crystal; system; functional; remark; shortest bond length Mo-O [Å]; longest bond length Mo-O [Å]; shortest bond length Mo-Mo [Å]; longest bond length Mo-Mo [Å]; bond length Mo-F (to the adsorbate) [Å]
O-covered Mo(110) (0.50 ML, threefold sites, 2×1); "surface Mo atom (bonded to 2 O and 10 Mo, and to F of the adsorbate; 1.1 Å below the adsorbate-free surface's top heavy atom; one of 2 alike) beside reacted F2 (split into 2 × F (on Mo)), coverage 0.89 per nm²"; r2SCAN+rVV10; other products may be lower; 2.03; 2.06; 2.68; 3.21; 2.27